rev-vdW-DF2 gives BaSr2CaSe4 in P2/m (uniaxial strain ε = -3% along [100]) a lowest optical phonon at the zone centre (negative if imaginary) of 59.98 cm⁻¹. GGA-PBEsol predicts that MgAgAs-type TiPtGe (uniaxial strain ε = -0.75% along [110]) has a volume of 17.2 Å³ per atom.